Crystal	Space group	System	Functional	Result
BaY6Si3B6O24F2	P3m1	-	DFT-HSE06	calculated smallest valence-to-conduction band separation at the same k-point 7.12 eV; calculated Eg (with SOC) 7.10 eV; density ρ 4.49 g cm⁻³; ΔE vs. competing phases 8 meV/atom
Mn₄O₈Sr	P2₁/c	(0 1 0) surface plane, on: cation	DFT-r2SCAN	cation-site H₂O adsorption energy -1.04 eV; cation-site NH₃ adsorption energy -0.82 eV; ΔΔE_ads(H₂O − NH₃) at a metal/metalloid ion site -0.22 eV
PrPt3B	P4mm	-	DFT-r2SCAN	shear modulus 66 GPa; E 176 GPa
Ag₂Al₃Ca	P6/mmm	neutral calcium-site vacancy (VCa)	DFT-r2SCAN	M_tot(with vacancy) − M_tot(pristine) 0.00 μB